We ran r2SCAN meta-GGA on the (10-10) Ti2CN surface in R-3m (d_slab = 3.5 Å) (remark: doubtful: it includes the strain energy of another functional's geometry) and found that its γ_surf is 2.9 J/m².

We ran DFT-LDA on the (010) surface of GeSi2N4 in P21/m (7.4 Å film) and found that its γ_surf is 2.8 J/m².

When the (10-10) surface of wurtzite MgTe in P63mc (7.9 Å film) is calculated with MACE-MPA-0 (machine-learned potential), the γ_surf is 0.3 J/m².

When the (10-10) facet of ZrN (zirconium mononitride) in P63/mmc (d_slab = 11.0 Å) is calculated with revPBE (remark: doubtful: it includes the strain energy of another functional's geometry), the γ_surf is 1.4 J/m².